First-principles data

reaction Ru(cymene)(chd)* → Ru(chd)* + cymene* on Ru(10-15) precovered with 5.9 CO per nm², 1.69 nm² cell, chd: 1,3-cyclohexadiene, cymene: p-cymene | r2SCAN+rVV10//rev-vdW-DF2 (remark: the same calculation in rev-vdW-DF2 missed its lab check on clean surfaces' barriers; the barrier may be too high, as the path starts above the reactants' lowest state; the clean surface was searched harder than the layer; only an estimate, as no saddle converged) | change in transition-state energy from the clean surface, with both energies relative to the gas: 1.96 eV
RuCl2(CO)3* on Al-terminated RuAl(100) precovered with 14.9 Al*/nm², cell cross-section 1.61 nm^2 | r2SCAN+rVV10//rev-vdW-DF2 (remark: the same calculation in rev-vdW-DF2 missed its lab check on clean surfaces; the surface itself rearranges; it may split as it lands; an adsorbed state may be short-lived; the layer is metastable; the clean surface's cell may differ in width) | adsorption energy penalty vs. the clean surface (positive = weaker binding): -0.03 eV
reaction Mo((CH3)3CN)2(NH3)* → Mo((CH3)3CNH)((CH3)3CN)(NH2)* on Mo/N-terminated β-Mo2N(001) | harmonic transition-state theory on optB88-vdW//rev-vdW-DF2 (remark: the same calculation in rev-vdW-DF2 missed its lab check on barriers; the program warned about an electronic state) | log10 k_f(200 °C) in s⁻¹: 3.0 | log10 k_f(300 °C) in s⁻¹: 4.6 | log10 k_f(400 °C) in s⁻¹: 5.7 | log10 k_r (s⁻¹) for the reverse reaction at 300 °C: 2.7
hydroxylated α-cristobalite SiO2(101) (single silanols, 4.9 OH/nm²), band of the rock of CH3 bonded to Si (mixed with the bend of OH bonded to Si; the highest in wavenumber of 3 such; 4 modes per cell) at the reacting site after the step O-H* + SiMe3(NMe2) → O-SiMe3* + HNMe2, supercell cross-section 1.6 nm² | HSE06-D3(BJ) (remark: such values missed their lab check in r2SCAN+rVV10; the product may have lower forms) | harmonic band position averaged over modes with intensities as weights: 880 cm-1
grain boundary diffusion of Ag along the Σ7 (321)[-111] symmetric tilt boundary in fcc Rh | r²SCAN (remark: this method missed its lab check) | solute segregation energy from the preferred site in bulk rhodium (negative for binding): -0.30 eV
a shorted capacitor of polar (Pca21) ZrO2 (001) between W(110) electrodes, 8 cation planes thick, bcc W strained to fit the film, abrupt single-domain model, polarization counted from cubic fluorite, with 1/2 F added for each outermost cation at its top interface, at the bottom electrode | PBEsol on r2SCAN+rVV10 geometries (remark: the same calculation in r2SCAN+rVV10 missed its lab check; includes any change in the interface's bonding) | change in the interfacial barrier E_C − E_F on ferroelectric switching (P away from minus toward the electrode): -0.28 eV
hydroxylated (-111) surface of monoclinic HfO2 (2.3 terminal OH/nm², 2.3 bridging OH/nm², 2.3 H2O/nm²), surface O atom (bonded to 3 Hf, and to Zr of the adsorbate; 1.4 Å below the adsorbate-free surface's top heavy atom) beside the adsorbed product of the step O-H* + Zr(NMe2)4 → O-Zr(NMe2)3* + HNMe2, adsorbed at a surface density of 0.76 × 10¹⁴ per cm² | r2SCAN+rVV10 (remark: the product may have lower forms) | smallest bond length d(O–Hf): 2.11 Å | O-Hf bond length (max): 2.57 Å | oxygen–zirconium bond distance to the adsorbate: 2.24 Å
a Ga dangling bond (backed by two As and one O) near the interface of Al2O3 on cation-terminated In0.5Ga0.5As(001), 0.5 Å into the In0.5Ga0.5As from interface 2, the lower cation-terminated (001) face of In0.5Ga0.5As against Al2O3, total charge 0, reaction: Ga-Cl + H2O → Ga-OH + HCl | r²SCAN (remark: one path at one site in one model; not checked against measurements) | initial-state energy relative to the isolated neutral passivated site and gas-phase H2O: 0.34 eV | transition state (TS) energy with the non-interacting neutral passivated defect and H2O gas molecule as the reference: 1.99 eV | energy of the final configuration relative to an isolated uncharged passivated centre and one H2O molecule in vacuum: 1.95 eV
amorphous Ga-Zn oxide (Ga:Zn = 1:2), O atom (bonded to 1 Ga and 2 Zn at 1.83 to 1.92 Å), defect-free, quenched sample 5 | r²SCAN (remark: such values missed their lab check; a learned potential made the glass) | ¹⁷O quadrupole coupling constant (C_Q): 3.83 MHz | EFG tensor asymmetry: 0.57
bare monoclinic ZrO2(001), ordered monolayer of the sulfonic acid C8H18O3S (R-SO3H → RSO3* + H*, R = octyl, H* on a surface anion), 2.48 molecules per nm², 2 per cell | rev-vdW-DF2 (remark: this kind of calculation missed its lab check; such tilts were far too large; includes a rearrangement of the surface) | mean chain tilt from the substrate normal: 63 deg
process H2O2 + Sn(OH)3(OSnF3) → SnF3(OOH) + Sn(OH)4 in the aqueous phase, un-ionized molecules at 1 M in pure water, without explicit solvation | ωB97M-V/C-PCM//B3LYP-D4 (remark: checked against only a few measurements) | reaction free energy at 25 °C: 27.0 kJ mol⁻¹
Ir(acac)(CO)2* → Ir(CO)2* + acac* step on Ir(211) with 7.7 CO per 100 Å² preadsorbed, 1.82 nm² cell, acac: acetylacetonate | harmonic transition-state theory on optB88-vdW//rev-vdW-DF2 (remark: the same calculation in rev-vdW-DF2 missed its lab check on clean surfaces' barriers; an adsorbed state may be short-lived; it may split as it lands; may be too fast, as any rise to the separated fragments isn't counted) | log10 k_f(200 °C) in s⁻¹: 11.7 | log10 k_f(300 °C) in s⁻¹: 12.1 | log10 k_f(400 °C) in s⁻¹: 12.3
zinc-blende Si0.5Ge0.5 (F-43m), manganese dopant on a silicon site, an ordered alloy, charge -1, spin 2, about Cs symmetry, nucleus: Ge with 3 Si at 2.37 to 2.38 Å and 1 Mn at 2.46 Å, 2.46 Å from the atom with the most spin | DD-PBE0 on HSE06 geometries (remark: may be spin-contaminated; the isotropic part lacks core polarization) | isotropic hyperfine coupling A_iso of the ⁷³Ge nucleus: 3.89 MHz | uniaxial part (A∥ − A_iso)/2 of the Ge-73 hyperfine tensor: 0.01 MHz
Ge(100)-(2×1):H, one H per surface dimer atom, reaction Ge-H* + SiH3(NiPr2) → Ge-NiPr2* + SiH4 (ligand's swap with surface hydrogen), periodic surface cell, 1.28 nm² | ωB97M-V//r2SCAN+rVV10 (remark: not checked against measurements) | activation barrier relative to the adsorbed state: 1.82 eV | transition state energy with respect to the isolated reactants: 1.23 eV | reverse activation energy from the adsorbed products: 1.09 eV | maximum uphill energy along the full pathway through desorption, from any state to any later one: 1.82 eV
a-In-Zn-O (cation ratio In:Zn = 1:5), 11 O atoms (those within 4 Å of the defect) at an O vacancy (charge +2; the missing O was bonded to 1 In and 3 Zn; nearest metals Zn at 2.2 Å, In at 2.3 Å, Zn at 2.3 Å, Zn at 2.5 Å and Zn at 3.3 Å) | r²SCAN (remark: not checked against measurements; a learned potential made the glass; without the cell's charged background, about 0.2 eV higher per unit of positive charge) | mean O 1s binding energy shift in the initial-state approximation, relative to the same atoms without the defect: 0.17 eV
beta-Ga2O3, platinum dopant on a gallium site, charge 0, spin 1/2, on the Ga site with 6 O at a mean 2.00 Å, about C1 symmetry, nucleus: Ga with 6 O at 1.94 to 2.06 Å, 3.1 Å from the atom with the most spin | HSE06 | ∫(ρ↑ − ρ↓) dV over the atom's Voronoi cell: -0.001 electrons | s-projected spin magnetization within the atom's PAW sphere: -0.001 electrons
Co(iPr-amd)2 adsorbed on Co/Si-terminated CoSi(100) precovered with 14.1 Si per nm², 1.56 nm² cell, iPr-amd: N,N'-diisopropylacetamidinate | optB88-vdW//rev-vdW-DF2 (remark: the same calculation in rev-vdW-DF2 missed its lab check on clean surfaces; close to its periodic image, so may depend on the cell's size; the clean surface was searched harder than the layer; it binds differently on the clean surface) | adsorption energy penalty vs. the clean surface (positive = weaker binding): 1.86 eV
Al(N(CH3)2)3 adsorbed on Al/Sc-terminated Al3Sc(111) precovered with 3.4 N(CH3)2 per nm², 2.03 nm² cell | rev-vdW-DF2 (remark: this method missed its lab check on clean surfaces; it binds differently on the clean surface) | adsorption energy penalty vs. the clean surface (positive = weaker binding): 1.46 eV
amorphous In-Ga oxide (In:Ga = 1:1), O atom (bonded to 2 In and 2 Ga; 3.89 Å from the defect) at interstitial H (charge -1; as a hydroxyl; nearest metals Ga at 2.3 Å, Ga at 2.6 Å, In at 2.6 Å, Ga at 2.6 Å and In at 2.7 Å) | r²SCAN (remark: not checked against measurements; a learned potential made the glass; metals trap two of the electrons, and in HSE06 such forms are almost never as stable as charge +1; includes a lasting rearrangement of the glass; without the cell's charged background, about 0.2 eV higher per unit of positive charge; with the core hole its sign may differ) | initial-state O 1s core-level shift (CLS) from the mean O binding energy in the defect-free film: 0.34 eV | ΔE_B(O 1s, initial state) with respect to the same site in the defect-free cell: 0.43 eV
a-Ga-Zn-O (cation ratio Ga:Zn = 1:5), Zn atom (bonded to 4 O; 3.73 Å from the defect) at interstitial H (charge +1; as a hydroxyl; nearest metals Zn at 2.3 Å, Zn at 2.3 Å, Zn at 2.5 Å, Zn at 2.6 Å and Zn at 2.6 Å) | r²SCAN (remark: such values missed their lab check; a learned potential made the glass; the sign means little, as η is near 1) | C_Q(⁶⁷Zn): 30.1 MHz | EFG tensor asymmetry: 0.98
HfF4(100) surface, ligand transfer F* + SiCl4 → Cl* + SiFCl3, which hands Cl to a top Hf atom (originally bonded to 6 F; already with 2 Cl in place of as many F), 1.52 nm^2 surface supercell | RPBE//r2SCAN+rVV10 (remark: r2SCAN+rVV10 missed its lab check on barriers) | activation barrier relative to the adsorbed state: 2.15 eV | TS energy relative to separated reactants: 2.43 eV | effective activation energy E_a,eff (largest uphill climb from any state to a later one, desorption included): 2.43 eV
gaseous BEtCl, name: chloro(ethyl)boron | binary-encounter-Bethe (BEB) theory on G0W0 levels//ωB97X-D3(BJ) (remark: not checked against measurements) | rate coefficient for ionization by electron impact (Maxwell–Boltzmann distribution, k_BT_e = 2 eV): 3.3e-16 m³/s | rate coefficient for ionization by electron impact (Maxwell–Boltzmann distribution, k_BT_e = 3 eV): 2.4e-15 m³/s | rate coefficient for ionization by electron impact (Maxwell–Boltzmann distribution, k_BT_e = 5 eV): 1.5e-14 m³/s | rate coefficient for ionization by electron impact (Maxwell–Boltzmann distribution, k_BT_e = 10 eV): 8e-14 m³/s
pristine InP(110), band of the rock of CH3 bonded to Si (the 2nd highest in wavenumber of 4 such; 2 modes per cell) at the reacting site after the step SiMe3(NMe2) → SiMe3* + NMe2*, supercell cross-section 1.5 nm² | rev-vdW-DF2 (remark: not checked against measurements; the product may have lower forms) | out-of-plane IR intensity per cell: 40 km/mol
RuTi (Pm-3m), Re on Ru's site | RPBE on r2SCAN geometries (remark: not checked against measurements) | heat of solution of rhenium (references: bulk Re and bulk Ru): 0.48 eV